DFT results

r²SCAN run on NaLaHfPbO6 (F-43m) (remark: doubtful) finished: electron effective mass = 8.15 m_e